DFT results

ωB97X-D3(BJ) gives gaseous Sn(GeH3)Cl3⁻ (doublet, anion of: trichloro(germyl)tin) a Sn-Ge distance of 2.595 Å, a shortest Sn-Cl distance (center to ligand) of 2.400 Å, a longest Sn-Cl distance (center to ligand) of 2.529 Å, a smallest Cl-Sn-Cl angle of 100 degrees, a largest Cl-Sn-Cl angle of 155 degrees and a smallest Cl-Sn-Ge angle of 96 degrees.